DFT results

SrGe3Te4 (Pm); MACE-MPA-0 (machine-learned potential); formation energy -0.47 eV per atom